Computed values

Calculations on the reaction BuSH → C4H9S* + H* (by C-H scission; BuSH = butanethiol) on bare C54-phase TiSi2(001) (1.57 nm² cell) with r2SCAN+rVV10 (remark: other bonds change too; the slab has a lower form) yield a Bader charge of the reacting Ti atom at the transition state of 1.38 e, a Bader charge of the reacting Si atom at the transition state of -0.27 e, a Bader charge of the reacting C atom at the transition state of -0.32 e and a Bader charge of the reacting H atom at the transition state of -0.29 e.

With r2SCAN+rVV10, we obtain for the reaction BuSH → SBu* + H* (by S-H scission, with the H going to the surface's N; BuSH = butanethiol) on bare TiN(100) (1.16 nm² cell) a Bader charge of the reacting Ti atom at the transition state of 1.86 e, a Bader charge of the reacting N atom at the transition state of -1.75 e, a Bader charge of the reacting S atom at the transition state of -0.42 e and a Bader charge of the reacting H atom at the transition state of 0.28 e.

With r2SCAN+rVV10, we obtain for the etch step *TiF + HF(g) → *TiF-F + H (on 1 O) (HF splitting its H-F bond; once the site has reacted with 1 HF) on anatase TiO2(101) without adsorbates (1.16 nm² cell) a Bader charge of the reacting Ti atom at the transition state of 2.38 e, a Bader charge of the reacting O atom at the transition state of -1.23 e, a Bader charge of the reacting F atom at the transition state of -0.76 e and a Bader charge of the reacting H atom at the transition state of 0.68 e.